Within r2SCAN+rVV10, IrIn3 (P42/mnm) is found to have a ρ_calc of 10.05 g cm⁻³, a decomposition energy ΔEd (compound minus competing phases) of 17 meV per atom, a crystal binding energy relative to isolated atoms of 4.13 eV/atom and a D(EF) of 0.18 per eV per atom. Sb3AsS6 (Pmc21) was studied in at 0 K, r2SCAN+rVV10, where its largest linear electro-optic coefficient at constant strain equals 35.42 pm/V, its largest product of refractive index cubed and clamped Pockels coefficient equals 1296.8 pm/V and its n³r^S/ε in the optimum orientation (ε ∥ applied field) equals 14.95 pm/V. Hf3Al2Ge2 (Immm) was studied in PBEsol, where its magnetic moment per atom equals 0.00 μB per atom. Within r2SCANh, Ru2SiO4 (Fd-3m) is found to have an ε∞ of 5.67, a min ω_opt(Γ) of 148 cm^-1 and a maximum zone-center phonon frequency with LO-TO splitting of 877 cm^-1. PdS2 (P21/c) was studied in r2SCAN+rVV10, where its modulus of elasticity in shear equals 24 GPa and its Young's modulus E equals 63 GPa. Within r2SCAN, the (111) surface of Cd2Nb2O7 (Fd-3m) (remark: may be polar) is found to have a surface energy γ of 1.75 J/m^2. Within Boltzmann equation in r2SCAN, CsIn(TeO3)BrCl (P21/c) is found to have a fractional contribution of intermode tunnelling to κph at T = 300 K from the phonon Boltzmann equation in r2SCAN of 50.28 %, a max-to-min anisotropy ratio of the phonon thermal conductivity at 300 K from r²SCAN BTE calculations of 2.28, a r2SCAN BTE phonon thermal conductivity κph in the direction of poorest heat conduction at 300 K of 0.25 W/mK, a mean phonon Γ/ω at 300 K (r2SCAN BTE) of 7.76 % and an average lattice thermal conductivity at 300 K (r2SCAN) of 0.40 W/mK. Within r2SCAN, KBiO3 (R-3c) is found to have a mean atomic volume of 14.6 Å³/atom. Within r2SCAN+rVV10, BaCdSiS4 (Ama2) is found to have a magnetic moment per atom of 0.00 μB per atom. CsTlAg2I4 (P4/mcc) (element: Ag) was studied in r2SCAN+rVV10, harmonic, where its RMS displacement of Ag along one axis at 298 K (r2SCAN+rVV10) equals 0.205 angstrom. Within r2SCAN+U, La7Mo7O30 (R-3) (remark: the magnetic order is undecided) is found to have a magnetic moment per atom of 0.07 μB per atom. Within AMSET (on r2SCAN's bands), Na2MgH4 (I4/mmm) (wavelength: 248, thickness: 2000, diameter: 50, bias: 3, gap: HSE06, bands: semilocal) is found to have an electron mobility in the photodiode of 37.6 cm²/(V s) and a μp in the photodiode of 16.7 cm²/(V s). Within r2SCAN, Ca4TlSn3 (P4/mmm) is found to have a ρ_calc of 5.24 g cm⁻³, a decomposition energy ΔEd (compound minus competing phases) of 71 meV per atom, a crystal binding energy relative to isolated atoms of 3.15 eV/atom and a D(EF) of 0.47 per eV per atom. TaFeCoBe (F-43m) was studied in r2SCAN, where its ρ_calc equals 11.01 g cm⁻³, its decomposition energy ΔEd (compound minus competing phases) equals 141 meV per atom and its crystal binding energy relative to isolated atoms equals 5.39 eV/atom. the Na2Co2PtTe6 (0001) surface (P-31m) (ISPIN = 1) was studied in r2SCAN, where its ionization potential (IP) equals 2.11 eV. Within r2SCAN, the Mn4Ni3As4 (211) surface (P-43m) is found to have a surface energy γ of 1.33 J/m^2.